Simulation summary

Task: estimate the r²SCAN+rVV10 result for the reaction BH2* → BH* + H* (decomposition of an adsorbed fragment; the group's H moves to a surface Si atom that is three or more bonds from its site, and its B atom bonds to a surface Si atom that is bonded to its site) at the two atoms of one dimer (Si-BH2 and Si-H) on otherwise clean Si(001)-2×1 with one C atom at the nearest like top-layer site not bonded to the site (2.36 nm² cell) (remark: the reference surface relaxed to a lower form; the surface rearranged as it relaxed).
Answer: R(H-Si) in the transition-state geometry, new bond 1.65 Å, R(B-Si) in the transition-state geometry, new bond 2.00 Å, TS bond length of the B–H bond that is cleaved 1.91 Å and lower-bound estimate of the transition structure's imaginary frequency 689 cm-1